Task: estimate the r²SCAN-D4//ωB97X-D3(BJ) result for the loss of OH from SiH(OH) to give SiH in the gas phase (remark: not checked against measurements).
Answer: 0 K bond dissociation energy 4.98 eV

Task: estimate the ωB97M-V//ωB97X-D3(BJ) result for the vapor-phase elimination of atomic Cl from RuCl(CO)₄ to give Ru(CO)₄ (remark: not checked against measurements).
Answer: 0 K bond dissociation energy 2.94 eV

Q: What does B2GP-PLYP-D3(BJ)//ωB97X-D3(BJ) give for the gas-phase dissociation Hdmamp → CH3C(CH2)(CH3)OH + NMe2 (parent molecule: 1-dimethylamino-2-methyl-2-propanol) (remark: not checked against measurements)?
A: The 0 K bond dissociation energy is 3.29 eV.

Q: What does B2GP-PLYP-D3(BJ)//ωB97X-D3(BJ) give for the loss of SiH₃ from B(SiH₃)Cl₂ to give BCl₂ in the gas phase (remark: not checked against measurements)?
A: The 0 K bond dissociation energy is 3.62 eV.

Task: estimate the B2GP-PLYP-D3(BJ)//ωB97X-D3(BJ) result for the vapor-phase elimination of atomic F from CoFCl₂ to give CoCl₂ (remark: not checked against measurements).
Answer: 0 K bond dissociation energy 2.62 eV

Q: What does r²SCAN-D4//ωB97X-D3(BJ) give for the gas-phase dissociation SnCl(OEt) → Sn(OEt) + Cl (remark: not checked against measurements)?
A: The 0 K bond dissociation energy is 4.21 eV.

Q: What does PBE0-D3(BJ)//ωB97X-D3(BJ) give for the vapor-phase elimination of atomic O from TeOF₄ to give TeF₄ (remark: not checked against measurements)?
A: The 0 K bond dissociation energy is 1.65 eV.

Q: What does PBE0-D3(BJ)//ωB97X-D3(BJ) give for the loss of H₂O from Ru(CO)₃(OH₂) to give Ru(CO)₃ in the gas phase (remark: not checked against measurements)?
A: The 0 K bond dissociation energy is 0.93 eV.

Task: estimate the PBE0-D3(BJ)//ωB97X-D3(BJ) result for the gas-phase dissociation Os(OH)3 → Os(OH)2 + OH (remark: not checked against measurements; includes a large, rough spin-orbit shift; a ground state's spin is unsure).
Answer: 0 K bond dissociation energy 3.49 eV

Task: estimate the ωB97M-V//ωB97X-D3(BJ) result for the vapor-phase elimination of atomic I from SiCl₂I₂ to give SiCl₂I (remark: not checked against measurements).
Answer: 0 K bond dissociation energy 2.97 eV

Task: estimate the B2GP-PLYP-D3(BJ)//ωB97X-D3(BJ) result for the gas-phase dissociation GeH2(NCMe) → GeH(NCMe) + H (NCMe: acetonitrile) (remark: not checked against measurements).
Answer: 0 K bond dissociation energy 2.86 eV

Q: What does CCSD(T)//ωB97X-D3(BJ) give for the vapor-phase elimination of atomic F from TiF₂(NH₃) to give TiF(NH₃) (remark: not checked against measurements; a ground state's spin is unsure)?
A: The 0 K bond dissociation energy is 6.89 eV.

Q: What does PBE0-D3(BJ)//ωB97X-D3(BJ) give for the loss of CH₃ from CHF₂OCH₃ to give CHF₂O in the gas phase (parent molecule: difluoromethyl methyl ether) (remark: not checked against measurements)?
A: The 0 K bond dissociation energy is 3.73 eV.

Task: estimate the r²SCAN-D4//ωB97X-D3(BJ) result for the vapor-phase elimination of atomic Cl from TaClBr to give TaBr (remark: not checked against measurements; includes a large, rough spin-orbit shift; a ground state's spin is unsure).
Answer: 0 K bond dissociation energy 5.48 eV

Q: What does B2GP-PLYP-D3(BJ)//ωB97X-D3(BJ) give for the gas-phase dissociation Ti(NMe2)(OH)3 → Ti(OH)3 + NMe2 (remark: not checked against measurements)?
A: The 0 K bond dissociation energy is 3.14 eV.

Q: What does CCSD(T)//ωB97X-D3(BJ) give for the gas-phase dissociation GeH3Et → GeH3 + C2H5 (remark: not checked against measurements)?
A: The 0 K bond dissociation energy is 3.19 eV.

Task: estimate the CCSD(T)//ωB97X-D3(BJ) result for the vapor-phase elimination of atomic Cl from IrOCl₄ to give IrOCl₃ (remark: not checked against measurements; some of this molecule's thresholds have a large triples correction).
Answer: 0 K bond dissociation energy 1.32 eV

Task: estimate the B2GP-PLYP-D3(BJ)//ωB97X-D3(BJ) result for the gas-phase dissociation NHSiMe3 → SiMe3 + NH (parent molecule: trimethylsilylaminyl radical) (remark: not checked against measurements).
Answer: 0 K bond dissociation energy 3.86 eV

Q: What does ωB97M-V//ωB97X-D3(BJ) give for the vapor-phase elimination of atomic H from C₂HF₅ to give C₂F₅ (parent molecule: pentafluoroethane) (remark: not checked against measurements)?
A: The 0 K bond dissociation energy is 4.37 eV.

Task: estimate the CCSD(T)//ωB97X-D3(BJ) result for the gas-phase dissociation SnMe2I → SnMe2 + I (remark: not checked against measurements).
Answer: 0 K bond dissociation energy 1.75 eV

Q: What does B2GP-PLYP-D3(BJ)//ωB97X-D3(BJ) give for the gas-phase dissociation acnac → CH3NCCHC(O)CH3 + CH3 (parent molecule: the neutral radical of the 4-methylamino-3-penten-2-onato ligand) (remark: not checked against measurements)?
A: The 0 K bond dissociation energy is 1.39 eV.

Task: estimate the PBE0-D3(BJ)//ωB97X-D3(BJ) result for the loss of NH₃ from HfCl₄(NH₃) to give HfCl₄ in the gas phase (remark: not checked against measurements).
Answer: 0 K bond dissociation energy 0.95 eV

Task: estimate the B2GP-PLYP-D3(BJ)//ωB97X-D3(BJ) result for the loss of NH₂ from Y(NH₂)₂ to give Y(NH₂) in the gas phase (remark: not checked against measurements).
Answer: 0 K bond dissociation energy 3.64 eV

Q: What does r²SCAN-D4//ωB97X-D3(BJ) give for the loss of SiH₃ from Co(SiH₃)(CO) to give Co(CO) in the gas phase (remark: not checked against measurements)?
A: The 0 K bond dissociation energy is 2.53 eV.